Simulation summary

| Crystal | Symmetry | Case | Theory | Remark | Result |
|---|---|---|---|---|---|
| H/Ge(100)-(2×1) with H-Ge-Ge-H dimers | - | etch step (*Ge)2(*GeH)GeH + CF2(g) → (*Ge)(*GeH)GeH-CF2-*Ge (CF2 inserting into the Ge-Ge back bond), 1.28 nm² cell | rev-vdW-DF2//r²SCAN+rVV10 | not checked against measurements | E_ads = E(surface + reactant) − E(surface) − E(reactant) -0.18 eV; ΔE_rxn from isolated reactants to product -1.35 eV |
| orthorhombic (Pca2_1) Hf0.5Zr0.5O2(001) ferroelectric capacitor with W(110) electrodes at zero bias | - | 8 cation planes thick, ordered alloy, bcc W strained to fit the film, single domain, polarization counted from cubic fluorite, with Si in place of all the outermost cations at its top interface, polarized away from the top interface | PBEsol with a finer k-mesh on r²SCAN+rVV10 geometries | the same calculation in HSE06 missed its lab check; an interface reacted | electron barrier Φe at the interface with negative bound polarization charge 1.47 eV; conduction-band offset from the electrode Fermi level (P toward the interface) 1.75 eV; hole Schottky barrier height with polarization pointing away from the interface 2.64 eV; Φp (P pointing toward the interface) 2.37 eV |
| amorphous InGaZnO4 with a low mass density of 5.24 g cm⁻³ | - | O atom (bonded to 2 In and 1 Ga; 3.35 Å from the defect) at an O vacancy holding one H (charge -1; as H on metal; the missing O was bonded to 1 In, 2 Ga and 1 Zn; nearest metals Zn at 1.6 Å, In at 2.0 Å, Ga at 2.3 Å, In at 3.2 Å and Ga at 3.4 Å) | LAK on r²SCAN geometries | such values missed their lab check; a learned potential made the glass; it may ionize in a larger cell; metals trap two of the electrons, and in HSE06 such forms are almost never as stable as charge +1 | ¹⁷O QCC (C_Q) 5.75 MHz |
| F-substituted a-Al2O3 (initially bare, 0.9 O nm⁻² replaced, 2 F for each) | - | 1.11 nm² cell | r²SCAN+rVV10 | a rebuilt layer, which a real surface needn't reach; from a provisional projection; one patch of a glass that a learned potential made; the slab may be too thin | mean ICOHP of the intact Al–O back bonds before modification, for surface Al bonded to 1 F of the added atoms -5.39 eV; mean ICOHP of remaining aluminum–oxygen back bonds after the modification at surface Al attached to 1 added F -5.68 eV |
| hydroxylated monoclinic HfO2(-111), with 2.3 terminal OH and 2.3 bridging OH per nm² | - | band of the bend of OH bonded to two Hf (the higher in wavenumber of 2 such; 3 modes per cell) at the reacting site before the step O-H* + HfI4 → O-HfI3* + HI, 1.3 nm² cell | rev-vdW-DF2 | such values missed their lab check in r2SCAN+rVV10 | intensity-weighted average harmonic wavenumber 1079 cm⁻¹ |
| Al/Rh-terminated (110) face of RhAl with one silicon atom substituted at a top-layer aluminum site | - | - | RPBE on rescaled rev-vdW-DF2 geometries | the same calculation in rev-vdW-DF2 missed its lab check on pure metals | substitution energy E_sub (Si on the Al site, elemental solid reference states) 0.27 eV; energy of segregation from the corresponding site 4.3 Å deep to this site (negative if favorable) -0.47 eV |
| the gas-phase reaction VOF3 → VOF2 + F | - | - | ωB97M-V//PBE0-D3(BJ) | - | reaction enthalpy for bond cleavage at 298 K 463.1 kJ/mol; G(products) − G(reactants) at 298 K and 1 bar 416 kJ/mol; G(products) − G(reactants) at 500 K and 1 bar 385 kJ/mol; G(products) − G(reactants) at 700 K and 1 bar 355 kJ/mol |
| the gas-phase abstraction MoH2Cp2 + CH3 → MoHCp2 + CH4 | - | - | transition-state theory with Eckart tunneling on PW6B95-D3(BJ)//ωB97X-D3(BJ) | not checked against measurements | log₁₀ of the second-order rate constant (cm³ molecule⁻¹ s⁻¹) in the infinite-pressure limit at 100 °C -12.6; log₁₀ of the second-order rate constant (cm³ molecule⁻¹ s⁻¹) in the infinite-pressure limit at 200 °C -12.4; log₁₀ of the second-order rate constant (cm³ molecule⁻¹ s⁻¹) in the infinite-pressure limit at 300 °C -12.3; log₁₀ of the second-order rate constant (cm³ molecule⁻¹ s⁻¹) in the infinite-pressure limit at 400 °C -12.3 |
| gaseous SiH3O | - | name: siloxy radical | PBE0-D3(BJ)//ωB97X-D3(BJ) | this method's mean absolute error is over its lab check's limit | adiabatic electron affinity EA_ad 3.05 eV |
| interstitial O in amorphous In-Ga-Zn-O with an In:Ga:Zn atomic ratio of 2:1:1 | - | at a site where it rests at charge 0 as a peroxide ion, with O bonded to Zn at 2.06 Å, In at 2.18 Å, In at 2.40 Å, and O bonded to In at 2.16 Å, In at 2.19 Å, Zn at 2.28 Å | HSE06 (relaxed in HSE06) | a learned potential made the glass; not checked against measurements, and a related check on crystals missed; one site in one model | trap depth Ec − Et (-/0) 0.53 eV; trap depth Ec − Et (2-/-) 1.14 eV; trap level Et − Ev (2-/0) 1.36 eV; trap level Et − Ev (-/0) 1.66 eV; trap level Et − Ev (2-/-) 1.06 eV |
| β-Si3N4(0001) with 6.0 NH2 and 6.0 NH per nm² | - | etch step (*N)2(*NH)Si(CF3) + H2O(g) → (*N)2Si(CF3)(OH) + *NH2 (H2O breaking the Si-N back bond (to *NH)), 1.50 nm² cell | ωB97M-V//r²SCAN+rVV10 | not checked against measurements | E_ads of the reactant prior to reaction (more negative = stronger binding) -0.45 eV; reaction energy referenced to the separated reactants 1.85 eV |
| Rh | Fm-3m | Ni on Rh's site next to a vacancy of Rh, in the lowest form on its migration path | DFT-PBEsol | this method missed its lab check | relaxation volume -7.2 Å3 |
| dangling bond of Ge3≡Ge• type near the Ge(001)/GeO2 interface | - | 1.5 Å into the Ge from interface 2, total charge +1, reaction: Ge-H + H in a bond of the channel → bare Ge + H2 | DFT (r2SCAN) | one path at one site in one model; not checked against measurements | reverse reaction barrier 0.75 eV |
| gaseous Mo(CO)3(PF3)⁻ | - | doublet, anion of: tricarbonyl(trifluorophosphine)molybdenum | ωB97X-D3(BJ) | - | charge on the Mo atom from Hirshfeld population analysis (HPA) 0.07 e; least positive Hirshfeld partial charge among the CO ligands -0.28 e; highest sum of the C and O Hirshfeld charges within one carbonyl ligand -0.26 e; PF3 Hirshfeld charge -0.27 e; Hirshfeld ρs(Mo) 0.51; lowest CO ligand spin population (Hirshfeld) 0.03 |
| two-atom system of uncharged Co and As in free space | - | lowest electronic state found | scalar-relativistic r²SCAN | - | ΔE from the lowest to the next-lowest electronic configuration found at R = 0.7 Å 0.79 eV; ΔE from the lowest to the next-lowest electronic configuration found at R = 0.8 Å 0.10 eV; ΔE from the lowest to the next-lowest electronic configuration found at R = 0.9 Å 0.04 eV; ΔE from the lowest to the next-lowest electronic configuration found at R = 1 Å 0.83 eV; ΔE from the lowest to the next-lowest electronic configuration found at R = 1.1 Å 0.03 eV; ΔE from the lowest to the next-lowest electronic configuration found at R = 1.2 Å 0.14 eV |
| two-atom system of uncharged Na and Ga in free space | - | lowest electronic state found, relative to the separate atoms | scalar-relativistic CCSD(T) | not checked against measurements | potential energy of interaction with the atoms 0.45 Å apart 927.4 eV; potential energy of interaction with the atoms 0.5 Å apart 682.9 eV; potential energy of interaction with the atoms 0.6 Å apart 396.0 eV; potential energy of interaction with the atoms 0.7 Å apart 243.9 eV; potential energy of interaction with the atoms 0.8 Å apart 147.4 eV; potential energy of interaction with the atoms 0.9 Å apart 88.91 eV |
| O vacancy close to the interface between SiO2 and 4H-SiC(11-20) | - | 0.6 Å into the amorphous SiO2 from interface 2, at a site bonded to 1 C + 1 Si, Fermi level at the VBM of 4H-SiC, against O2 molecules | DFT (r2SCAN) | one site in one model; not checked against measurements | formation energy, charge state +1 2.38 eV; formation energy, charge state 0 3.11 eV |
| Cu2O(100) with a bridging OH density of 5.6 nm⁻², as a model of the native oxide on Cu | - | reaction C4H10O3P* + H2 → BuPO3H2 + H* at a full inhibitor layer of butylphosphonic acid (bound by BuPO3H2 + OH* → PC4H10O3* + H2O; 5.6 per nm²), 1.43 nm² cell, gas at 10 Pa | transition-state theory on HSE06-D3(BJ)//r²SCAN+rVV10 | r2SCAN+rVV10 missed its lab check on layers' densities and losses; a higher saddle may lie on the way; a lower path may exist | log10 of the site-normalized net reaction rate in s⁻¹ at 150 °C, with competing channels neglected -16.3; log10 of the site-normalized net reaction rate in s⁻¹ at 250 °C, with competing channels neglected -12.6; log10 of the site-normalized net reaction rate in s⁻¹ at 350 °C, with competing channels neglected -10.1; log10 of the site-normalized net reaction rate in s⁻¹ at 450 °C, with competing channels neglected -8.3 |
| In-Ga-Zn oxide (amorphous, 3:2:1 metal atomic ratio) | - | Ga atom (bonded to 4 O at 1.81 to 1.86 Å), defect-free, quenched sample 1 | r²SCAN with semicore states | such values missed their lab check; a learned potential made the glass | ⁷¹Ga NMR quadrupolar coupling parameter C_Q 12.5 MHz |
| O vacancy with one H inside, in amorphous GaZnO (cation ratio Ga:Zn = 2:1) | - | mean over 4 sites with 2 Ga + 2 Zn around the site, Fermi level at the conduction band minimum, against ½O2 and ½H2 | hybrid DFT (HSE06) | a learned potential made the glass; not checked against measurements | formation energy of the defect in the +1 charge state 3.75 eV |
| Pt2Al3 | P-3m1 | Pt-Al divacancy | DFT-PBEsol | the same calculation in r2SCAN missed its lab check on diffusion in compounds | defect formation energy (effective), E_f^eff, for the on-stoichiometry crystal at 300 °C 2.90 eV |
| inward migration of hydrogen at the stepped (211) surface of iridium | - | 1.4 H atoms/nm², from its most stable site up to 2.15 Å deep to that 2.15 to 4.3 Å deep, no tunneling | RPBE + harmonic transition-state theory on rescaled rev-vdW-DF2 geometries and vibrations | - | log10 of the rate coefficient in 1/s at 200 °C 6.7; log10 of the rate coefficient in 1/s at 300 °C 7.9; log10 of the rate coefficient in 1/s at 400 °C 8.7 |
| alpha-quartz SiO2 | P3221 | Al on Si's site next to As on Si's site, charge +1, spin 1/2, about C1 symmetry, nucleus: Si with 4 O at 1.59 to 1.68 Å, 1.68 Å from the atom with the most spin | hybrid DFT (HSE06) | HSE06, which gave the structure, may spread the hole too far; the isotropic part lacks core polarization | eigenvalue of A(²⁹Si) closest to zero 26.8 MHz; ²⁹Si A-tensor principal component of second-largest magnitude 28.4 MHz; ²⁹Si A-tensor eigenvalue of greatest magnitude 29.8 MHz |
| a free-standing (110) film of 9 cation layers cut from rock salt (Fm-3m) MgO | - | bare | r²SCAN+rVV10 | not checked against measurements | ⟨d_bond⟩ in cation layer 1 from the surface (both faces averaged) 2.038 Å; ⟨d_bond⟩ in cation layer 2 from the surface (both faces averaged) 2.077 Å; ⟨d_bond⟩ in cation layer 3 from the surface (both faces averaged) 2.096 Å; ⟨d_bond⟩ in cation layer 4 from the surface (both faces averaged) 2.092 Å; ⟨d_bond⟩ in cation layer 5 from the surface (both faces averaged) 2.094 Å |